[r2SCAN+rVV10] amorphous SiO2 surface with an OH density of 4.1 nm⁻², reaction O-H* + Hf(MeCp)2Me2 → O-Hf(MeCp)2Me* + CH4 (Hf(MeCp)2Me2 = dimethylbis(methylcyclopentadienyl)hafnium) at a full inhibitor layer of bis(dimethylamino)dimethylsilane (bound by SiMe2(NMe2)2 + H* → SiC4H12N* + C2H7N; 2.1 per nm²), less one molecule per cell,, slab cell with a surface area of 1.45 nm² (remark: one patch of a glass that a learned potential made; the reference layer relaxed to a lower form; the slab has a lower form): Bader net atomic charge of the reacting O at the saddle point = -1.50 e, Bader net atomic charge of the reacting H at the saddle point = 0.54 e, Bader net atomic charge of the reacting Hf at the saddle point = 2.18 e, Bader net atomic charge of the reacting C at the saddle point = -0.51 e
[r2SCAN+rVV10] amorphous HfO2 surface with an OH density of 6.7 nm⁻², reaction O-H* + Hf(NMe2)4 → O-Hf(NMe2)3* + HNMe2 (Hf(NMe2)4 = tetrakis(dimethylamido)hafnium) at a full inhibitor layer of 1,2,4-triazole (bound by triazole + OH* → C2H2N3* + H2O; 4.2 per nm²), slab cell with a surface area of 1.19 nm² (remark: one patch of a glass that a learned potential made): Bader net atomic charge of the reacting O at the saddle point = -1.32 e, Bader net atomic charge of the reacting H at the saddle point = 0.57 e, Bader net atomic charge of the reacting Hf at the saddle point = 2.41 e, Bader net atomic charge of the reacting N at the saddle point = -1.19 e
[r2SCAN+rVV10] amorphous TiO2 surface with an OH density of 4.1 nm⁻², reaction O-H* + Ru(PhEt)(Et-chd) → O-Ru(Et-chd)(PhEt·H)* (Ru(PhEt)(Et-chd) = (1-ethyl-1,4-cyclohexadiene)(ethylbenzene)ruthenium), slab cell with a surface area of 1.46 nm² (remark: one patch of a glass that a learned potential made; the saddle covers only part of the step): Bader net atomic charge of the reacting O at the saddle point = -0.99 e, Bader net atomic charge of the reacting H at the saddle point = 0.15 e, Bader net atomic charge of the reacting Ru at the saddle point = 0.74 e, Bader net atomic charge of the reacting C at the saddle point = -0.04 e
[r2SCAN+rVV10] amorphous Al2O3 surface with an OH density of 7.2 nm⁻², reaction O-H* + Mo(PhEt)2 → O-Mo(PhEt)(PhEt·H)* (Mo(PhEt)2 = bis(ethylbenzene)molybdenum) at a full inhibitor layer of bis(dimethylamino)dimethylsilane (bound by SiMe2(NMe2)2 + H* → SiC4H12N* + C2H7N; 1.8 per nm²), less one molecule per cell,, slab cell with a surface area of 1.11 nm² (remark: an unconfirmed saddle; one patch of a glass that a learned potential made; the slab has a lower form): Bader net atomic charge of the reacting O at the saddle point = -1.39 e, Bader net atomic charge of the reacting H at the saddle point = 0.38 e, Bader net atomic charge of the reacting Mo at the saddle point = 1.33 e, Bader net atomic charge of the reacting C at the saddle point = -0.14 e